DFT results

formula; system; functional; remark; peak cross-section of the O K-edge absorption (1st of 2 peaks) [Mb]; peak cross-section of the O K-edge absorption (2nd of 2 peaks) [Mb]
low-density amorphous InGaZnO₄ (5.53 g/cm³); O atom (neighbours Ga at 1.86 Å (which has 4 O), In at 2.20 Å (6 O), In at 2.22 Å (5 O), In at 2.29 Å (5 O)), melt-quench model no. 1, without defects, 1 eV smearing, energy calibration from the experimental ZnO peak position; r2SCAN with half a core hole; "not checked against measurements; a learned potential made the glass"; 0.97; 1.01